With rev-vdW-DF2, we obtain for the band of the skeletal bend at S bonded to C and three Mo (mixed with the Mo-S stretch of S bonded to C and three Mo; skeletal bend at Mo bonded to 10 Mo and S; one mode per cell) at the reacting site after the step EtSH → SEt* + H* (EtSH dissociates at a bond to H) on bare Mo(110) surface (cell covering 1.1 square nanometres) (remark: such values missed their lab check in r2SCAN+rVV10; the product may have lower forms) a harmonic frequency of 378 1/cm.
Calculations on the reaction [C4H9S]* + HfCp(NMe2)3 → NMe2* + [C4H9S]Hf(C5H5)(NMe2)2 (HfCp(NMe2)3 = (cyclopentadienyl)tris(dimethylamido)hafnium) at a full inhibitor layer of butanethiol (bound by BuSH + OH* → C4H9S* + H2O; 3.3 per nm²), less one molecule per cell, on amorphous HfO2 with 6.7 OH/nm² (lateral cell area 1.19 nm², under 10 Pa of gas) with transition-state theory on optB88-vdW//r2SCAN+rVV10 (remark: not checked against measurements; from a constrained structure, not a true saddle; in the adsorbed product the ligand only bridges to the surface; one patch of a glass that a learned potential made; the constraint may raise the top; the products lie above the transition state; the separated products may be too high; with estimated vibrations) yield a log10 of the net rate per site in s⁻¹ at 150 °C, for this reaction in the absence of competing ones of -11.0, a log10 of the net rate per site in s⁻¹ at 250 °C, for this reaction in the absence of competing ones of -10.8 and a log10 of the net rate per site in s⁻¹ at 350 °C, for this reaction in the absence of competing ones of -8.6.
Calculations on gaseous Pt(OH) (name: hydroxoplatinum) with PBE0-D3(BJ)//ωB97X-D3(BJ) (remark: not checked against measurements) yield a VIE of 9.22 eV, an adiabatic ionization potential of 9.15 eV, a vertical electron affinity (VEA) of 1.73 eV, an adiabatic electron affinity Eea of 1.74 eV and an E(neutral) − E(anion) at the anion's equilibrium geometry of 1.80 eV.
With RPBE, we obtain for SiH3 on clean CoSi2(111) with a Si-Co-Si trilayer termination (molecularly adsorbed at 0.91 per nm²) a shortest Si-Co bond length between adsorbate and surface of 2.26 Å.
With r2SCAN+rVV10, we obtain for a single Mo adatom on clean AlN(10-10) (unreacted with the surface) (remark: this method missed its lab check) an adatom binding energy Eb, free-atom reference (positive = bound) of 2.19 eV.
With transition-state theory on RPBE//r2SCAN+rVV10, we obtain for the etch step *AsH + HBr(g) → Br (on 2 Ga) + *AsH-H (HBr splitting its H-Br bond) on GaAs(100)-(2×2), ending in As dimers with one H each (simulation cell with a 1.28 nm² cross-section parallel to the surface) (remark: not checked against measurements) a common logarithm of the reaction frequency per free site in s⁻¹ at 25 °C, gas supplied at 1 Torr of -10.5, a common logarithm of the reaction frequency per free site in s⁻¹ at 250 °C, gas supplied at 1 Torr of -4.7 and a common logarithm of the reaction frequency per free site in s⁻¹ at 600 °C, gas supplied at 1 Torr of -1.5.
Calculations on dissociative electron attachment to gas-phase RuH2(CO)2 yielding RuH(CO)2⁻ + H with PBE0-D3(BJ)//ωB97X-D3(BJ) (remark: not checked against measurements) yield a thermodynamic threshold (T = 0 K) of 1.14 eV.
With ωB97M-V//ωB97X-D3(BJ), we obtain for gaseous CHCl2Br (name: bromodichloromethane) (remark: not checked against measurements; spin-contaminated) a VDE of the anion (dissociated into weakly bound fragments) of 3.75 eV.
Calculations on an Ir adatom on Pt(111) (unreacted with the surface) with RPBE (remark: the same calculation in r2SCAN+rVV10 missed its lab check) yield an adatom binding energy Eb, free-atom reference (positive = bound) of 4.31 eV.
With transition-state theory on optB88-vdW//r2SCAN+rVV10, we obtain for the reaction Ru(dmbd)(CO)3 → Ru(dmbd)(CO)2* + CO (Ru(dmbd)(CO)3 = tricarbonyl(2,3-dimethylbutadiene)ruthenium) at a full inhibitor layer of acetic acid (bound by AcOH + NH2* → C2H3O2* + NH3; 4.3 per nm²), less one molecule per cell, on amorphous Si3N4 with 4.3 NH2 and 4.3 NH per nm² (1.16 nm² cell, gas at 10 Pa) (remark: not checked against measurements; an unconfirmed saddle; its edge-sharing tetrahedra may be unusually reactive; one patch of a glass that a learned potential made; the separated products may be too high; the slab has a lower form; with estimated vibrations) a log10 of the net rate per site in s⁻¹ at 150 °C, for this reaction in the absence of competing ones of -12.6, a log10 of the net rate per site in s⁻¹ at 250 °C, for this reaction in the absence of competing ones of -10.3 and a log10 of the net rate per site in s⁻¹ at 350 °C, for this reaction in the absence of competing ones of -8.7.
With r2SCAN+rVV10 with HSE06 band edges, we obtain for tellurium-site boron in rhombohedral Bi2Te3 in R-3m (6c lattice site, coordination shell of 3 bismuth and 2 tellurium atoms, mean distance 3.36 Å, atoms exchanged with pure elemental reservoirs) (remark: not checked against measurements) an E_form (EF at midgap) of 3.96 eV and a preferred defect charge q with the electron chemical potential at mid-gap of -1 e.
Calculations on Al in Fm-3m (tensile loading in the [210] direction, uniaxial stress state) with DFT-PBEsol yield a true tensile stress at 1% strain of 0.79 GPa, a true tensile stress at 2.5% strain of 1.88 GPa, a true tensile stress at 5% strain of 3.47 GPa, a true tensile stress at 7.5% strain of 4.58 GPa, a true tensile stress at 10% strain of 5.24 GPa and a true tensile stress at 12.5% strain of 5.51 GPa.
With HSE06 (relaxed in HSE06), we obtain for a single Cl-for-O substitution in amorphous-phase InGaZnO4 (O site with Ga–O = 1.86 Å, Zn–O = 1.97 Å and In–O = 2.21 Å before defect formation) (remark: a learned potential made the glass; not checked against measurements; one site in one model) a reaction energy ΔE for V_O (charge 0) + ½Cl2 → filled site (charge +1) with EF at the conduction band minimum (negative if favourable) of -1.62 eV and a reaction energy ΔE for V_O (charge +2) + ½Cl2 → filled site (charge +1) with EF at the conduction band minimum (negative if favourable) of -1.84 eV.
Calculations on the reaction SnH3* → SnH* + H2(g) (elimination from an adsorbed fragment; the group's H leaves with one of its own H atoms) at two bonded surface atoms (Si-SnH3 and Si-H) on otherwise H-terminated Si(110) (cell cross-section 1.25 nm² parallel to the surface) with r2SCAN+rVV10 (remark: not checked against measurements; the surface rearranged as it relaxed) yield a reaction energy to the separated products of 0.58 eV, a ΔE_rxn (adsorbed products, before desorption) of 0.48 eV and an energy cost of desorbing the gaseous product from the surface of 0.10 eV.
With scalar-relativistic LDA, we obtain for an isolated pair of neutral Be and Y atoms (lowest electronic state found, head-on collision, by centre-of-mass energy) (remark: not checked against measurements) a minimum approach distance at an energy of 1 eV of 1.850 Å, a minimum approach distance at an energy of 3 eV of 1.629 Å, a minimum approach distance at an energy of 10 eV of 1.304 Å, a minimum approach distance at an energy of 30 eV of 1.047 Å, a minimum approach distance at an energy of 100 eV of 0.775 Å and a minimum approach distance at an energy of 300 eV of 0.541 Å.
With BEEF-vdW on rescaled rev-vdW-DF2 geometries, we obtain for Si absorbed interstitially just under the Al-terminated (001) surface of CuAl2 (θ phase) (Si: 1.4 at./nm², strongest-binding site 2.15–4.3 Å deep) (remark: the same calculation in rev-vdW-DF2 missed its lab check on pure metals; a whole plane shifted sideways, so it may depend on the slab's size; metastable, as a structure with a displaced host atom lies lower) an absorption energy (Si taken from solid Si, negative if exothermic) of 1.77 eV and an energy referenced to silicon adsorbed on the surface of 1.73 eV.
With ωB97M-V//PBE0-D3(BJ), we obtain for the gas-phase reaction SiMe3(NHSiMe3) → SiMe2(NHSiMe3) + Me a bond dissociation enthalpy at 298 K of 394.5 kJ mol⁻¹, a Gibbs free energy of reaction at 298 K and 1 bar of 344 kJ mol⁻¹, a Gibbs free energy of reaction at 500 K and 1 bar of 309 kJ mol⁻¹ and a Gibbs free energy of reaction at 700 K and 1 bar of 275 kJ mol⁻¹.
With HSE06 + Boltzmann transport with a constant mean free path, we obtain for auricupride (AuCu3) (at the r2SCAN equilibrium geometry) (remark: the same calculation in r2SCAN missed its lab check; the mean Hall coefficient's sign depends on the scattering that is assumed) an ordinary low-field Hall coefficient RH at 295 K (negative for electrons) of 0.011 ×10⁻¹⁰ m³/C.
With r2SCAN + spin-orbit coupling, we obtain for RbHg2 in Imma (r2SCAN structure, axes a < b < c) a ballistic conductance per unit area across the (001) plane of 0.279 ×10¹⁵ S/m², a ballistic conductance per unit area across the (100) plane of 0.337 ×10¹⁵ S/m², a ballistic conductance per unit area across the (010) plane of 0.353 ×10¹⁵ S/m², a ballistic conductance per unit area across the (110) plane of 0.338 ×10¹⁵ S/m², a ballistic conductance per unit area across the (101) plane of 0.315 ×10¹⁵ S/m² and a ballistic conductance per unit area across the (011) plane of 0.311 ×10¹⁵ S/m².
Calculations on a single Pd atom adsorbed on a suspended 2H-MoS2 monolayer with DFT-HSE06 (remark: such sites, shapes and spins missed their lab check) yield a height of the Pd atom above the outermost atomic plane (q = 0) of 1.35 Å and a Pd Bader charge, charge state 0 of 0.15 e.
With ωB97X-D3(BJ), we obtain for gaseous IrMe(CO)4⁺ (doublet, cation of: tetracarbonyl(methyl)iridium) a Hirshfeld charge q(Ir) of 0.21 e, a Hirshfeld charge on the CH₃ ligand of -0.02 e, a lowest net charge of one carbonyl ligand from Hirshfeld population analysis of 0.18 e, a most positive Hirshfeld charge on a single CO ligand of 0.20 e, a net Hirshfeld spin population at the Ir site of 0.66 and a Hirshfeld spin on the Me ligand of 0.04.
With rev-vdW-DF2, we obtain for the IrSi(011) surface step from IrCl2* + H* to IrCl* + HCl* (terminating layer Si, crystal axes b < a < c) (remark: this method missed its lab check) an activation energy Ea (reference: reactants adsorbed separately) of 1.17 eV.
Calculations on a C atom (in CO; bonded to O, and to Ru of the surface) of the adsorbed product of the step Ru(dmbd)(CO)3 → Ru(dmbd)(CO)2* + CO* (dmbd = 2,3-dimethylbutadiene) on Ru(0001)-(2×2) with 0.25 ML of O in hcp sites (at a coverage of 0.99/nm²) with r2SCAN ΔSCF on r2SCAN+rVV10 geometries (remark: not checked against measurements; the product may have lower forms) yield a C 1s core-level shift (work function of the adsorbate-free surface added) with respect to C bound to O and Ru in gaseous Ru(dmbd)(CO)3 of -2.21 eV, an initial-state part of the C 1s shift (relative to C bonded to O and Ru in gaseous Ru(dmbd)(CO)3, after adding the adsorbate-free surface's work function) of 0.45 eV and a final-state (screening) part of the C 1s shift (relative to C bonded to O and Ru in gaseous Ru(dmbd)(CO)3, after adding the adsorbate-free surface's work function) of -2.66 eV.
Calculations on wurtzite AlN doped with 16.7% La on the cation sites ((0001) epitaxial film, -2% biaxial strain, alloy modeled by one Al40La8N48 SQS, polarization reversal of 48 formula units along the lowest path found without constraints) with HSE06 on r2SCAN+rVV10 geometries yield a theoretical electronic band gap (at the transition state) of 3.51 eV.